Calculated properties

When ordered Cs0.5Rb0.5VN2 (space group #216) is calculated with hybrid DFT (HSE06), the lowest zone-centre optic mode frequency (negative when imaginary) is 79.09 1/cm.

We ran r2SCAN-L on MgY3C (space group Pm-3m) (+3% uniaxial strain along [110], other dimensions held) and found that its electronic density of states near the Fermi level (within about 0.2 eV) is 1.257 states/eV per atom, its strain energy is 7.536 meV atom⁻¹ and its uniaxial stress (+ tensile, − compressive) is 3.571 GPa.

We ran r2SCAN+SOC on RhTeS2 (space group #12) (ε_biax = +0.8% in the (001) plane) and found that its electronic density of states near the Fermi level (within about 0.2 eV) is 0.299 states/eV per atom, its average band velocity magnitude at E_F is 5.936 10⁵ m/s, its strain energy is 1.535 meV atom⁻¹ and its average in-plane stress (σ_xx + σ_yy)/2 (tensile > 0) is 1.400 GPa.

We ran DFT (r2SCAN) on Mg3Zn3HfO8 (space group C2/m) and found that its mass density is 6.022 g cm⁻³, its mean NN distance is 2.103 Å, its cell parameter a is 8.586 Å, its unit cell dimension b is 8.590 Å, its lattice constant c is 6.057 Å and its angle between the a and c axes of the conventional cell is 134.7 °.

When Ga2SiSe (space group I-42d) is calculated with PBEsol+D3, the cell volume per atom is 23 Å³/atom.

We ran vdW-DF-cx on HfGeO4 (space group #65) (ε_biax = +1% in the (001) plane) and found that its calculated minimum vertical band gap is 1.587 eV.

We ran WC on AlAuMg4 (space group #97) and found that its electronic density of states near the Fermi level (within about 0.2 eV) is 0.384 states/eV per atom.

When L12 Pd3Cr (space group #221) is calculated with optB86b-vdW, the electronic density of states near the Fermi level (within about 0.4 eV) is 1.182 states/eV per atom and the largest on-site spin moment is 3.112 μ_B.

When ZnPd2Ir (space group #139) is calculated with DFT-PBEsol, the C13 is 189.2 GPa, the C33 is 303.3 GPa, the C44 is 110.9 GPa, the Drude ħω_p (rms average over x, y and z) is 3.993 eV, the basal-plane Drude plasma energy ħω_p is 4.450 eV and the unscreened plasma frequency along c is 2.869 eV.

We ran DFT (r2SCAN) on Ag2HgSiS4 (space group #121) and found that its bulk modulus K is 63 GPa.

We ran DFT (LDA) on SnCdCu2Te4 (space group #121) (under uniaxial strain of +0.8% in the [001] direction) and found that its strain energy is 0.201 meV atom⁻¹ and its uniaxial stress (+ tensile, − compressive) is 0.319 GPa.

When K2PtSb2 (space group Cmcm) is calculated with DFT-PBEsol, the lowest zone-centre optic mode frequency (negative when imaginary) is 25.06 1/cm.